Computed values

Na4CdTl3 (P-4m2) / PBE / lattice constant a 5.340 Å / lattice constant c 7.670 Å / density 6.206 g/cm³ / mean distance to the nearest neighbour 3.275 Å / shortest distance from Cd to its first shell of neighbours 3.263 Å / longest distance from Cd to its first shell of neighbours 3.280 Å
layered perovskite LiLaNb<sub>2</sub>O<sub>7</sub> (I-4m2, No. 119) / r2SCAN / lattice constant a 3.870 Å / lattice constant c 19.66 Å / density 5.004 g/cm³ / mean distance to the nearest neighbour 2.011 Å
Fe<sub>3</sub>SSe<sub>2</sub> (P-6m2, No. 187) / PBE / lattice constant a 3.713 Å / lattice constant c 15.29 Å / density 6.504 g/cm³ / mean distance to the nearest neighbour 2.428 Å
LiRh2As (Fm-3m), at 6 GPa / PBEsol / lattice constant a 5.800 Å / density 9.792 g/cm³ / mean distance to the nearest neighbour 2.512 Å / shortest distance from As to its first shell of neighbours 2.512 Å / longest distance from As to its first shell of neighbours 2.512 Å / change in volume -2.900 %